First-principles data

- monoclinic ZrO2 (space group P21/c), Ta on Zr's site, net spin 0 μB at charge +1 and 1 μB at charge 0: DFT-r2SCAN (remark: such energies were too low in their lab check) Franck-Condon photoionization energy for electron release from charge 0 0.95 eV
- regular Al-O bond near the interface of Al<sub>2</sub>O<sub>3</sub> on Si(001), 1.8 Å into the amorphous Al2O3 from interface 1, the upper (001) face of Si against Al2O3, total charge 0, reaction: Al-O + H2O → Al-OH + H-O: HISS (remark: one path at one site in one model; an end point may not be fully relaxed; more than one step, with one saddle converged; the path dips below its start; not checked against measurements) barrier for the forward reaction 0.25 eV
- gas-phase ligand-exchange reaction TaH<sub>3</sub>I<sub>2</sub> + SiH<sub>4</sub> → TaH<sub>4</sub>I + SiH<sub>3</sub>I: transition-state theory with Eckart tunneling on PW6B95-D3(BJ)//ωB97X-D3(BJ) (remark: not checked against measurements) log10 of the high-pressure-limit rate constant (cm³ molecule⁻¹ s⁻¹) at 100 °C -25.7, log10 of the high-pressure-limit rate constant (cm³ molecule⁻¹ s⁻¹) at 200 °C -22.0, log10 of the high-pressure-limit rate constant (cm³ molecule⁻¹ s⁻¹) at 300 °C -19.6, log10 of the high-pressure-limit rate constant (cm³ molecule⁻¹ s⁻¹) at 400 °C -18.2
- Sr-doped polar orthorhombic HfO<sub>2</sub> (Pca2₁) with Sr on 6.25% of cation sites and charge-compensating vacancies on 3.12% of O sites, (111) film at -2% biaxial strain, one quasi-random Hf30Sr2O62 cell, uniform polarization reversal with oxygen crossing the cation planes, through Pbcm: r²SCAN+rVV10 (remark: this method missed its lab check; real films switch at far lower fields) forward intrinsic coercive field (maximum-slope estimate from the switching path) 15.9 MV/cm, homogeneous-switching coercive field from the path's steepest slope, backward 18.8 MV/cm
- gas-phase abstraction Hf(N(CH3)2)3Cp + OH → Hf(CH3NCH2)(N(CH3)2)2Cp + H2O: ωB97X-D3(BJ) r(C–H) of the reacting bond in the first reactant 1.11 Å, first-reactant Mayer bond order for the C–H bond that undergoes reaction 0.95, first reactant's Hirshfeld charge on hafnium 0.63 e, reaction-centre C charge in the first reactant by Hirshfeld partitioning -0.07 e
- interstitial H in amorphous In-Hf oxide (In:Hf = 5:1), 155-atom sample no. 4: DFT-r2SCAN (remark: a learned potential made the glass; the activation energy is too high, to judge by measurements on In-Ga-Zn oxides) percolation barrier for migration, referenced to the deepest site, charge +1 1.28 eV
- ordered Hf<sub>0.5</sub>Zr<sub>0.5</sub>O<sub>2</sub> (space group Pc, #7), Si on the Hf site paired with W on the Hf site, polar orthorhombic phase, Hf and Zr in alternate (001) planes, charge -1, spin 3/2, about C1 symmetry, nucleus: W with 6 O at 2.06 to 2.18 Å, part of the defect and with the most spin: DD-PBE0 on HSE06 geometries (remark: transition-metal guests' couplings missed their lab check; much of the isotropic part may be the PAW potential's error; the PAW potential made test molecules' isotropic parts too large; the orbital term is left out, and may be large; the isotropic part lacks core polarization) isotropic component of the ¹⁸³W hyperfine interaction -138 MHz
- Si3N4 on the polar faces of GaN, Ga atom (bonded to 3 N at 1.87 to 1.89 Å and 1 H at 1.95 Å; bonded to the added H; 3.3 Å into the GaN from the interface at the N face (000-1) of GaN) at interstitial H (charge +1; 5.2 Å into the GaN from the interface at the N face (000-1) of GaN) in a stack: HSE06 ΔSCF (remark: atoms' shifts narrowly missed their lab check; one small model of the interface) ΔE<sub>B</sub>(Ga 2p) relative to the same atom in the defect-free system 1.30 eV
- reaction Ru(PhEt)(chd)* → Ru(PhEt)* + chd* on Ru(10-15), PhEt: ethylbenzene, chd: 1,3-cyclohexadiene: harmonic transition-state theory on RPBE//rev-vdW-DF2 (remark: an adsorbate's ring lies on the surface, and has nearly left its metal) log10 of the backward rate constant in site⁻¹ s⁻¹ at 300 °C and unit coverages -0.2
- amorphous 5:1:6 indium-gallium-zinc oxide, Zn atom (bonded to 4 O; 3.81 Å from the defect) at interstitial H (charge -1; as a hydroxyl; nearest metals Zn at 2.3 Å, Zn at 2.6 Å, In at 2.7 Å, In at 2.9 Å and In at 2.9 Å): HSE06 on r²SCAN geometries (remark: such values missed their lab check; a learned potential made the glass; it may ionize in a larger cell; metals trap two of the electrons, and in HSE06 such forms are almost never as stable as charge +1; includes a lasting rearrangement of the glass) QCC C_Q for Zn-67 16.7 MHz
- reaction ScI<sub>3</sub>* + H* → ScI<sub>2</sub>* + HI* on Al/Sc-terminated Al<sub>3</sub>Sc(111) precovered with 10.3 H per nm², 1.16 nm² cell: optB88-vdW//rev-vdW-DF2 (remark: the same calculation in rev-vdW-DF2 missed its lab check on clean surfaces' barriers; the path's real top is probably higher; only an estimate, as no saddle converged) E<sub>a</sub> relative to separately adsorbed reactants 2.47 eV
- α-CaF<sub>2</sub>, La on the Ca site paired with La on the Ca site, in its lowest form at each charge: DFT-HSE06 (remark: the spin is unsure; not checked against measurements) relaxation volume in charge state 0 23.4 Å^3
- clean In<sub>0.5</sub>Ga<sub>0.5</sub>As(110), surface In atom (bonded to 3 As, and to I of the adsorbate; 0.3 Å below the adsorbate-free surface's top heavy atom) beside reacted SiH2I2 (split into H2ISi (on As) and I (on In)), coverage 0.69 per nm²: HSE06 ΔSCF on r²SCAN+rVV10 geometries (remark: its lab check passed, but had no case like this; the alloy is an ordered stand-in; other products may be lower) In 3d5/2 BE shift from the substrate signal 0.23 eV
- amorphous In-Ga-Zn oxide (In:Ga:Zn = 3:2:1), O atom (bonded to 3 In and 1 Ga; 3.64 Å from the defect) at an O vacancy (charge +2; the missing O was bonded to 3 In and 1 Ga; nearest metals In at 2.3 Å, In at 2.4 Å, Ga at 2.4 Å, In at 2.5 Å and Ga at 3.7 Å): DFT-r2SCAN (remark: such values missed their lab check; a learned potential made the glass) ¹⁷O NMR quadrupolar coupling parameter C_Q 4.27 MHz, η<sub>Q</sub> 0.53
- Cd replacing B next to a vacant N site in a free-standing h-BN monolayer: DFT-HSE06 charge state with the lowest formation energy at midgap E<sub>F</sub> 0.00 e, most positive stable charge state 0.00 e, most negative thermodynamically stable charge -1 e
- Au<sub>2</sub>Ca (space group Imma, #74): RPBE (remark: not checked against measurements) squared Drude plasma frequency (ħω_p)² along a 33.5 eV², b-axis Drude plasma energy squared 19.3 eV², cc component of the squared intraband plasma frequency, (ħω_p,cc)² 28.6 eV²